| formula | symmetry | method | result |
|---|---|---|---|
| MnNi₆Ge (manganese nickel germanide) | P4/mmm | r2SCAN | principal plasma energy ratio ħω_p,mid/ħω_p,max 0.99; solar absorptance of a flat surface 36 %; T_vis (daylight, 10 nm thick film) 17.5 %; plasmonic FOM (−Re ε/Im ε) at 555 nm 0.46; reflectance R at λ = 555 nm 66 %; difference in %R between polarizations (λ = 555 nm) 0 points |
| monoclinic Ga₂S₃ | - | perturbation theory (r2SCAN) | high-frequency dielectric constant ε_∞ used in the AMSET calculation 5.5 |
| intermetallic MoRuBe | Pnma | r2SCAN+rVV10, from the optical spectrum | ω_p,intra 2.60 eV |
| CdZn₄O₅ (cadmium zinc oxide) | I4̄m2 | r2SCAN | κ_ph,a (300 K, r2SCAN BTE) 18.98 W/m·K; κ_lat,b (300 K, BTE, r2SCAN) 18.98 W/m·K; κ_ph ∥ c (300 K, BTE, r2SCAN) 8.51 W/m·K; phonon mean-free-path at a normalised accumulated thermal conductivity of 0.5 at room temperature (Peierls–Boltzmann equation, r²SCAN) 35.8 nm; κ_L (avg., isotopically pure, 300 K, r2SCAN-BTE) 16.57 W/m·K; four-phonon (4ph) share of scattering among the phonons responsible for heat transport at room temperature from the Peierls–Boltzmann equation in r2SCAN 14.7 % |
| CoNbO₄ (cobalt niobium oxide) | C2/m | HSE06 | computed smallest direct gap 3.37 eV |
| Mo₃Ni₂N (molybdenum nickel nitride) | P4₁32 | r2SCAN, from the optical spectrum | ω_p,intra 1.51 eV |
| LiAlSe₂ (lithium aluminum selenide) | Pna2₁ | derived from AMSET without the carriers' screening of phonons (r2SCAN's bands fitted to HSE06's, with spin-orbit coupling), and from the phonons' Boltzmann equation (r2SCAN) | dimensionless figure of merit at 600 K, optimised over electron concentration, with the phonon thermal conductivity scaled from 300 K 0.083 |
| SrCa2O3 | P-3m1 | r2SCAN0 | V/N 14.7 Å^3/atom |